First-principles data

RhNiCu2 (space group R-3m), (11-20) surface, 7.7 Å film by DFT-PBEsol => workfunction 4.6 eV
Ti₃In₂ (0001) (space group R3̄m), 4.9 Å film by DFT-r2SCAN (remark: doubtful) => workfunction 4.4 eV
Zr₄ZnGa (101) (space group P4/mcc), 8.2 Å film by DFT-PBEsol => workfunction 3.7 eV
Ag3In (space group I4/mmm), (100) surface, 6.2 Å film by DFT-r2SCAN => workfunction 4.2 eV
AuCd-type MoPt (110), 8.1 Å film by DFT-r2SCAN => workfunction 4.5 eV
MoRu₂ (0001) (space group P6₃/mmc), 13.0 Å film by HSEsol => workfunction 4.6 eV
MnFe₃ (100) (space group I4/mmm), 5.1 Å film by DFT-PBEsol (remark: doubtful) => workfunction 4.7 eV
HfZr₃NbN₅ (110) (space group I4mm), 6.8 Å film by optPBE-vdW => workfunction 2.7 eV